DFT results

| compound | symmetry | case | method | remark | result |
|---|---|---|---|---|---|
| aluminum nitride | #186 | wurtzite phase, under pure shear stress on the (10-11) plane in the [-12-10] direction | GGA-PBEsol | - | τ_true(γ = 21%) 19.1 GPa; τ_true(γ = 23.6%) 19.6 GPa; τ_true(γ = 24.5%) 19.6 GPa; τ_true(γ = 26.2%) 19.0 GPa; τ_true(γ = 28%) 16.8 GPa |
| Ir | Fm-3m | in shear on (111) along [11-2], other stresses relaxed | RPBE | past the first instability in r2SCAN | τ_true(γ = 12.2%) 17.2 GPa; τ_true(γ = 14%) 17.8 GPa; τ_true(γ = 15%) 17.8 GPa; τ_true(γ = 17.5%) 17.3 GPa |
| indium phosphide | #216 | under (111)[11-2] shear, all other stress components relaxed | GGA-PBEsol | - | τ_true(γ = 1.4%) 0.35 GPa; τ_true(γ = 3.5%) 0.83 GPa; τ_true(γ = 7%) 1.56 GPa; τ_true(γ = 10.5%) 2.19 GPa; τ_true(γ = 14%) 2.71 GPa; τ_true(γ = 17.5%) 3.13 GPa |
| Si | Fd-3m | ordered alloy with Ge on 1 of 2 Si sites, neutral SiGe cell of symmetry F-43m, in shear on (111) along [11-2], other stresses relaxed | GGA-PBEsol | - | τ_true(γ = 1.4%) 0.68 GPa; τ_true(γ = 3.5%) 1.63 GPa; τ_true(γ = 7%) 3.03 GPa; τ_true(γ = 10.5%) 4.09 GPa; τ_true(γ = 14%) 4.91 GPa; τ_true(γ = 17.5%) 5.48 GPa |
| tantalum nitride | #187 | WC-type, (11-22)[-1-123] shear, other stress components relaxed | r2SCAN meta-GGA | - | τ_true(γ = 1.4%) 4.22 GPa; τ_true(γ = 3.5%) 10.7 GPa; τ_true(γ = 7%) 22.0 GPa; τ_true(γ = 10.5%) 33.5 GPa; τ_true(γ = 14%) 44.8 GPa; τ_true(γ = 17.5%) 55.7 GPa |
| ruthenium aluminide | #221 | (110)[001] shear at a constant hydrostatic pressure of 4 GPa, other stress components relaxed, stress and strain relative to the hydrostatic state | RPBE | - | τ_true(γ = 1.4%) 1.78 GPa; τ_true(γ = 3.5%) 4.42 GPa; τ_true(γ = 7%) 8.54 GPa; τ_true(γ = 10.5%) 12.1 GPa; τ_true(γ = 14%) 14.8 GPa; τ_true(γ = 17.5%) 16.6 GPa |
| germanium | #227 | under (001)[100] shear, all other stress components relaxed | RPBE | - | τ_true(γ = 21%) 8.32 GPa; τ_true(γ = 22.2%) 8.33 GPa; τ_true(γ = 24.5%) 8.21 GPa; τ_true(γ = 28%) 7.26 GPa |
| GaN | P63mc | ordered alloy with Al on 1 of 6 Ga sites, wurtzite structure, neutral Ga5AlN6 cell of symmetry P31m, in shear on (10-10) along [-12-10], other stresses relaxed | RPBE | - | τ_true(γ = 21%) 17.3 GPa; τ_true(γ = 24.5%) 18.5 GPa; τ_true(γ = 28%) 18.8 GPa; τ_true(γ = 31.5%) 18.4 GPa |
| silicon carbide | #186 | 4H polytype, pure shear stress on the (11-22) plane in the [11-2-3] direction | GGA-PBEsol | - | τ_true(γ = 1.4%) 2.47 GPa; τ_true(γ = 3.5%) 6.30 GPa; τ_true(γ = 7%) 12.9 GPa; τ_true(γ = 10.5%) 19.9 GPa; τ_true(γ = 14%) 26.9 GPa; τ_true(γ = 17.5%) 33.9 GPa |
| tantalum | #229 | under (110)[1-10] shear, all other stress components relaxed | r2SCAN meta-GGA | - | τ_true(γ = 1.4%) 0.70 GPa; τ_true(γ = 3.5%) 1.83 GPa; τ_true(γ = 7%) 3.63 GPa; τ_true(γ = 8.8%) 4.37 GPa; τ_true(γ = 9.6%) 4.63 GPa; τ_true(γ = 10.5%) 4.72 GPa |